First-principles data

tetragonal Cl$_6$K$_2$Sn, uniaxial strain ∥ [001]: +3% / r2SCAN / mean lateral strain ε$_{lat}$ -0.977 %